Within r²SCAN, monoclinic Ag2Cr2RhS6 (C2/m) is found to have a chromium site moment of 2.55 μB. Within r²SCAN, monoclinic TiSn2V2S6 (C2/m) is found to have a magnitude of m_s(V) with SOC of 1.75 μB. Sc2Pt4ZnSi3 (P-4m2) was studied in r²SCAN, where its product of resistivity and electron mean free path along the least favourable axis equals 22.8 ×10⁻¹⁶ Ω m². orthorhombic Sc7InS5 (Cmcm) was studied in r²SCAN, where its ΔH_f equals -1.74 eV/atom.